Computed values

Q: What does N12-SX give for H1 K1 Sn1 in Ama2, no. 40 (-2% (001) biaxial strain)?
A: The calculated band gap is 0.92 eV.

Task: estimate the r²SCAN result for Nb1 Pt5 in P2/m, no. 10.
Answer: lattice constant a 3.940 Å, lattice constant b 4.007 Å, lattice constant c 6.233 Å, density 19.00 g/cm³, mean distance to the nearest neighbour 2.742 Å and mean distance from Nb to its 12 nearest neighbours 2.775 Å

Task: estimate the HSE06+D3(BJ) result for Br5 H2 In1 in P1, no. 1.
Answer: calculated band gap 4.02 eV

Task: estimate the DD-r²SCANH result for delafossite LaCuO₂ (+2.4% (0001) biaxial strain).
Answer: calculated smallest direct gap 4.689 eV